First-principles data

Within HSE12s, YNbSe4 (space group #88) is found to have a theoretical direct band gap of 1.096 eV.